When an In atom (with a share of the trapped electrons; neighbours O at 2.16, 2.18, 2.19 and 2.27 Å; nearest metal In at 2.83 Å; 2.3 Å from the defect) at an O vacancy holding one H (charge -1; as H on metal; the missing O was bonded to 3 In and 1 Zn; nearest metals In at 1.9 Å, Zn at 2.2 Å, In at 2.3 Å, In at 2.5 Å and Ga at 3.2 Å) in a-InGaZnO (In:Ga:Zn = 4:1:1) is calculated with r2SCAN (remark: a learned potential made the glass; it may ionize in a larger cell; metals trap two of the electrons, and in HSE06 such forms are almost never as stable as charge +1), the change in s-orbital occupation in the atomic sphere relative to the same atom in the defect-free structure is 0.12.
We ran r2SCAN on a Ga atom (with a share of the trapped electrons; neighbours O at 1.84, 1.98 and 1.98 Å; nearest metal Ga at 2.48 Å; 1.42 Å from the defect) at an O vacancy with one H 2.1 Å away (charge -1; as H on metal; the missing O was bonded to 2 Ga and 1 Zn; the metals nearest to the vacant site are Ga at 1.4 Å, Ga at 1.4 Å, Zn at 2.1 Å, In at 3.1 Å and Zn at 3.1 Å) in a-InGaZnO (In:Ga:Zn = 1:1:2) (remark: a learned potential made the glass; metals trap two of the electrons, and in HSE06 such forms are almost never as stable as charge +1) and found that its change in s-orbital occupation in the atomic sphere relative to the same atom in the defect-free structure is 0.12.
We ran r2SCAN on a Ga atom (with a share of the trapped electrons; neighbours O at 1.92, 1.95 and 1.96 Å; H at 2.03 Å; nearest metal Ga at 2.38 Å; 1.36 Å from the defect) at an O vacancy holding one H (charge -1; as H on metal; the missing O was bonded to 3 Ga; nearest metals Ga at 1.4 Å, Ga at 1.9 Å, Ga at 2.0 Å, Ga at 3.2 Å and Ga at 3.5 Å) in amorphous In-Ga oxide (In:Ga = 1:5) (remark: a learned potential made the glass; metals trap two of the electrons, and in HSE06 such forms are almost never as stable as charge +1) and found that its change in s-orbital occupation in the atomic sphere relative to the same atom in the defect-free structure is 0.12.
We ran r2SCAN on a Ga atom (with a share of the trapped electrons; neighbours O at 1.85, 1.92 and 1.97 Å; nearest metal Zn at 2.44 Å; 1.44 Å from the defect) at an O vacancy with one H 2.4 Å away (charge -1; as H on metal; the missing O was bonded to 3 Ga; the metals nearest to the vacant site are Ga at 1.4 Å, Zn at 2.0 Å, Ga at 2.3 Å, Zn at 3.0 Å and Ga at 3.2 Å) in a-InGaZnO (In:Ga:Zn = 1:2:1) (remark: a learned potential made the glass; metals trap two of the electrons, and in HSE06 such forms are almost never as stable as charge +1) and found that its change in s-orbital occupation in the atomic sphere relative to the same atom in the defect-free structure is 0.12.